DFT results

[PBEsol] tetragonal ordered Mg₀.₂Cd₀.₄Zn₀.₄Te (space group I4̄m2): electron band mass = 0.09 m_e
[LDA] trigonal RbScSe₂ (space group P3̄m1): electron band mass = 0.71 m_e
[r²SCAN] K2PbSTe (space group P21/m): electron band mass = 0.39 m_e
[TASK] GeHfO4 (space group Cmmm): electron band mass = 0.39 m_e
[HSE06] orthorhombic Rb₃K₃OSe₂ (space group Fmm2): electron band mass = 0.32 m_e
[PBEsol] orthorhombic Pb₂AlTaO₆ (space group Pmm2) (remark: doubtful): electron band mass = 0.43 m_e
[r²SCAN] RbZnCdBO3Cl2 (space group R3): electron band mass = 0.54 m_e
[HSE06] trigonal InSiCN (space group P3m1): electron band mass = 0.25 m_e
[LDA] tetragonal ordered ZnSn₀.₅Si₀.₅P₂ (space group I4̄): electron band mass = 0.42 m_e
[SCAN] monoclinic ordered Sn₀.₂₅Si₀.₃₇₅Ge₀.₃₇₅ (space group Cm) (remark: doubtful): electron band mass = 0.10 m_e
[PBEsol] Ba3La4O9 (space group R32): electron band mass = 0.55 m_e
[optB86b-vdW] orthorhombic SrPbSb₂O₄Cl₂ (space group Amm2): electron band mass = 0.60 m_e
[vdW-DF2] hexagonal ordered Al₀.₂₅Ga₀.₇₅OF (space group P6̄m2): electron band mass = 0.31 m_e
[PBEsol] monoclinic ordered Cs₁.₅Rb₀.₅CuAs₀.₅P₀.₅ (space group Pm): electron band mass = 0.41 m_e
[rev-vdW-DF2] triclinic ordered GaSbTe₀.₅S₁.₅Se (space group P1) (remark: doubtful): electron band mass = 0.33 m_e
[WC] rhombohedral LuInSe₂ (space group R3̄m): electron band mass = 0.54 m_e
[r²SCAN] RbKCu2Se2 (space group P-3m1): electron band mass = 0.12 m_e
[MS-B86bl] trigonal CsBaGaCl₆ (space group P312): electron band mass = 1.17 m_e
[EV93] rhombohedral ordered Li₂S₀.₅Se₀.₅ (space group R3̄m): electron band mass = 0.41 m_e
[r²SCAN] rhombohedral ordered In₁.₅Ga₀.₅S₃ (space group R3): electron band mass = 0.10 m_e
[PBEsol] rhombohedral CsAlC₂O₆ (space group R3̄) (remark: doubtful): electron band mass = 1.53 m_e
[optB88-vdW] tetragonal LuScV₂O₈ (space group I4̄) (remark: doubtful): electron band mass = 2.16 m_e
[PBEsol] trigonal ordered Cs₀.₅K₀.₅NaTe (space group P3̄m1): electron band mass = 0.21 m_e
[r²SCAN] triclinic SrCu₂SiSSe₃ (space group P1): electron band mass = 0.43 m_e
[AM05] Sr2HgO2Cl2 (space group C2/m): electron band mass = 0.56 m_e
[r²SCAN] trigonal Zn₆S₃Se₂Te (space group P31m): electron band mass = 0.18 m_e
[PBEsol] Na2TiTeO6 (space group Fm-3m): electron band mass = 0.44 m_e
[r²SCAN] tetragonal YScInN₃ (space group I4mm) (remark: doubtful): electron band mass = 0.34 m_e
[TASK] CaMgTe2 (space group R-3m): electron band mass = 0.39 m_e
[r2SCAN+D3(BJ)-ATM] tetragonal Cs₂TeCl₄IBr (space group I4mm): electron band mass = 0.49 m_e
[HSE06] monoclinic ordered Mg₀.₅Zn₀.₅Se (space group Cm): electron band mass = 0.17 m_e
[MS-B86bl] triclinic ordered KSbS₀.₅TeSe₀.₅ (space group P1): electron band mass = 0.50 m_e